1. a-In$_{2}$O$_{3}$, O atom (bonded to 3 In; 2.34 Å from the defect) at interstitial H (charge +1; as a hydroxyl; nearest metals In at 2.5 Å, In at 2.5 Å, In at 2.6 Å, In at 2.7 Å and In at 2.8 Å): HSE06 on r2SCAN geometries (remark: such values missed their lab check; a learned potential made the glass) C_Q (e²qQ/h) of ¹⁷O 5.10 MHz